Simulation summary

formula, symmetry, system, theory, remark, substitution energy [eV]
4H-Ag, "P63/mmc, hexagonal", "substitutional Cu (site 2 of 2), 1 out of 36", GGA-PBEsol, -, 0.37
Sc5S7, "C2/m, monoclinic", "substitutional O impurity at the S site (site 4 of 4), 1 out of 21", vdW-DF-cx, doubtful: it includes the strain energy of another functional's geometry, -1.29
wurtzite-stannite MgCu2SiSe4, -, "substitutional S impurity at the Se site (site 1 of 3), 1 out of 16", vdW-DF-cx, doubtful: it includes the strain energy of another functional's geometry, -0.68
ZrCuGe, "Pnma, orthorhombic", "substitutional Hf impurity at the Zr site, 1 out of 8", DFT-LDA, doubtful: it includes the strain energy of another functional's geometry, 0.29
MgHf2Pd9, "P4/mmm, tetragonal", "substitutional Zn impurity at the Pd site (site 2 of 4), 1 out of 18", r²SCAN, -, 0.25
CdHgZnTe3, P3m1, "In substituting for Zn (site 2 of 2), 1 in 8", PET-OMat-S (machine-learned potential), -, 0.31
YTaN2, "P63/mmc, hexagonal", "substitutional La impurity at the Y site, 1 out of 8", GGA-PBEsol, -, 1.52
Ta3W2, "I4/mmm, tetragonal", "substitutional Nb impurity at the W site, 1 out of 10", r2SCAN+SOC, doubtful: it includes the strain energy of another functional's geometry, 0.27
skutterudite RhAs3, -, "substitutional Fe impurity at the Rh site, 1 out of 8", HSE, doubtful: it includes the strain energy of another functional's geometry, 2.58
Mg3Cd4S6Se, "Cm, monoclinic", "substitutional In impurity at the Cd site (site 1 of 4), 1 out of 8", GGA-PBEsol, -, 0.99
Pd13Ag3, "Amm2, orthorhombic", "substitutional Li impurity at the Pd site (site 5 of 7), 1 out of 26", r2SCAN+D3(BJ)-ATM, doubtful: it includes the strain energy of another functional's geometry, -0.97
FeSn2, I4/mcm, "Re substituting for Fe, 1 in 8", GGA-PBEsol, not the ground state, 0.56
HfSn3S7Te, "P3m1, trigonal", "substitutional Sc impurity at the Hf site, 1 out of 4", r2SCAN+D3(BJ), -, 0.35
HfZr6C2N5, "Imm2, orthorhombic", "substitutional O impurity at the N site (site 4 of 5), 1 out of 10", r²SCAN, -, -1.64
Zr4Bi3, I-43d, "Cd substituting for Bi, 1 in 12", PET-MAD-S 1.6 (machine-learned potential), -, 1.02
BaGa4O7, C2/c, "N substituting for O (site 3 of 4), 1 in 14", GGA-PBEsol, -, 4.91